Task: estimate the PBEsol result for BaAgGa3 (Fmm2).
Answer: atomic volume 22 Å³ per atom

Task: estimate the HSE06 result for YRhC2 (Amm2).
Answer: K0 163 GPa